Computed values

AuNa5Sb2 (space group R-3m, #166); r2SCAN+rVV10; zz component of the Au electric-field-gradient tensor in its principal axis system: -52.4 ×10²¹ V/m²; ηQ(Au): 0.00; Au quadrupolar coupling magnitude: 693 MHz; highest Au NQR frequency: 346 MHz